DFT results

When NbTaC2 (P3m1, No. 156) (at the lattice parameters of TaNbN2) is calculated with r²SCAN, the density of states within about 0.2 eV of the Fermi level is 0.617 states/eV per atom and the mean Fermi velocity is 4.160 10⁵ m/s.
We ran HSE06@PBE on WMoS2Te2 (Cm) and found that its calculated band gap is 1.3 eV.
As measured, Au (Fm-3m) has a bulk modulus of 166 GPa (298 K). We ran PBEsol on Au and found that its bulk modulus is 174 GPa.
We ran PBEsol on Ga3AlO6 (Cm, No. 8) and found that its mean distance from the Al site to its 6 nearest neighbours is 2.202 Å.